Computed values

TASK predicts that V_O defect in the interface region of a-Al2O3 on a-InGaZnO4 (within non-crystalline InGaZnO4, 0.7 Å from interface no. 2) (remark: one site in one model; shallow levels aren't counted; a lower structure may be missing) has a most stable defect charge state with the Fermi energy at the amorphous InGaZnO4 valence-band edge of 2 e and a charge state of lowest formation energy at the conduction band minimum of amorphous InGaZnO4 of 0.00 e.
HSE06 predicts that N on O's site near the interface of amorphous SiO2 on amorphous InGaZnO4 (model 2) (6.4 Å into the amorphous InGaZnO4 from interface 1) (remark: one site in one model; shallow levels aren't counted; includes a wider rearrangement of the stack) has a most stable defect charge state with the Fermi energy at the amorphous InGaZnO4 valence-band edge of 4 e and a charge state of lowest formation energy at the conduction band minimum of amorphous InGaZnO4 of -1 e.